{"compound": "hydroxyl-covered monoclinic HfO2(-111) with OH densities of 2.3 nm⁻² (terminal) and 2.3 nm⁻² (bridging)", "system": "surface Hf atom (bonded to 6 O, and to N of the adsorbate; 1.8 Å below the adsorbate-free surface's top heavy atom; one of 2 alike) beside the adsorbed product of the step O-Hf(NEtMe)3* + O3 → O-Hf(NEtMe)2(NMeCHMe-OOOH)* (earlier: Hf(NEtMe)4 binds at O-H and loses NEtMe as HNEtMe), adsorbed at a surface density of 0.76 × 10¹⁴ per cm²", "method": "r2SCAN on r2SCAN+rVV10 geometries", "remark": "the product may have lower forms", "ground-state q_Bader(Hf) [e]": 2.64, "atoms-in-molecules (AIM) charge on Hf with the core vacancy present and its charge counted [e]": 2.77, "highest minus lowest initial-state Hf 4f7/2 core-level shift (CLS) among like atoms [eV]": 0.07}